Calculated properties

We ran r2SCAN on RuNi3Ge2Si2 (Amm2) and found that its density of states within about 0.2 eV of the Fermi energy is 0.187 states/eV per atom.

When scandium iron gallium carbide (Sc2FeGaC) (P4/mmm) is calculated with r²SCAN+rVV10, the density of states within about 0.2 eV of the Fermi energy is 0.585 states/eV per atom.